First-principles data

When an O atom (neighbours Ga at 1.87 Å (which has 4 O), Zn at 1.99 Å (4 O), Zn at 2.07 Å (4 O), Zn at 2.15 Å (6 O)) in amorphous InGaZnO4 cooled from the melt at 270 K/ps (defect-free, quenched sample 4, 1 eV broadening, energy scale calibrated to ZnO's measured peak) is calculated with r2SCAN with half a core hole (remark: not checked against measurements; a learned potential made the glass), the peak cross-section of the O K-edge absorption (1st of 3 peaks) is 1.07 Mb, the peak cross-section of the O K-edge absorption (2nd of 3 peaks) is 1.48 Mb and the peak cross-section of the O K-edge absorption (3rd of 3 peaks) is 0.40 Mb.